Calculated properties

monoclinic Al8YK [C2/m, monoclinic]; LDA; shortest distance between two atoms: 2.525 Å
monoclinic PdCs2I2F4 [C2/m, monoclinic]; PBE; shortest distance between two atoms: 1.977 Å
monoclinic InGaO3 [C2/m]; PBE; shortest distance between two atoms: 1.850 Å
monoclinic ordered Hf0.5Ti0.5O2 [P21, monoclinic]; PBEsol; shortest distance between two atoms: 1.873 Å
monoclinic MoW2GeSi5 [Cm, monoclinic]; PBEsol; shortest distance between two atoms: 2.581 Å
bcc iron (1 1 1) surface [Im-3m, cubic], 7.2 Å film; PBEsol (remark: doubtful); shortest distance between two atoms: 2.307 Å
monoclinic NiRuSi2 [P21, monoclinic]; PBEsol; shortest distance between two atoms: 2.354 Å
NiBi2 [C2/m]; PBE; shortest distance between two atoms: 2.625 Å